When a neutral Cd-site vacancy in hexagonal CdTe (36-atom host supercell) is calculated with r2SCAN meta-GGA (remark: doubtful: the moment doesn't fit the electron count, so bands are partly filled on this k-mesh), the total magnetic moment per cell is 0.500 Bohr magnetons and the highest spin magnetic moment among all atomic sites is 0.059 Bohr magnetons.
When a substitutional Bi impurity at the S site (site 1 of 5) in trigonal Cd$_3$Hg$_3$S$_5$Se in P3m1 (6.67% Bi doping) is calculated with r2SCAN meta-GGA (remark: doubtful: the moment doesn't fit the electron count, so bands are partly filled on this k-mesh), the total magnetic moment per cell is 0.654 Bohr magnetons and the highest spin magnetic moment among all atomic sites is 0.157 Bohr magnetons.
When a neutral Mg-site vacancy in tetragonal MgO in P4$_2$/mnm (32-atom host supercell) is calculated with revPBE, the total magnetic moment per cell is 2 Bohr magnetons and the highest spin magnetic moment among all atomic sites is 0.448 Bohr magnetons.
We ran DFT-LDA on P substituting for Se (site 5 of 6) in Mg3Cd2ZnSe6 in Cm (16.7% P) (remark: doubtful) and found that its total magnetic moment per cell is 0.157 Bohr magnetons and its highest spin magnetic moment among all atomic sites is 0.090 Bohr magnetons.
We ran DFT (PBE) on a neutral Si-site vacancy in LiCrSi$_2$O$_6$ pyroxene in C2/c (40-atom host supercell) and found that its total magnetic moment per cell is 8 Bohr magnetons and its highest spin magnetic moment among all atomic sites is 2.161 Bohr magnetons.
We ran AM05 on a neutral F-site vacancy (site 2 of 4) in monoclinic TlBiF$_4$ in P2$_1$ (24-atom host supercell) and found that its total magnetic moment per cell is 1 Bohr magnetons and its highest spin magnetic moment among all atomic sites is 0.761 Bohr magnetons.
When a neutral Hf vacancy in HfZrO4 in P21/m (24-atom cell) is calculated with DFT (PBEsol) (remark: doubtful: the moment doesn't fit the electron count, so bands are partly filled on this k-mesh), the total magnetic moment per cell is 2.566 Bohr magnetons and the highest spin magnetic moment among all atomic sites is 0.446 Bohr magnetons.
When a neutral Mg vacancy in MgZnO2 in R-3m (28-atom cell) is calculated with LDA (VWN) (remark: doubtful: the moment doesn't fit the electron count, so bands are partly filled on this k-mesh), the total magnetic moment per cell is 1.777 Bohr magnetons and the highest spin magnetic moment among all atomic sites is 0.139 Bohr magnetons.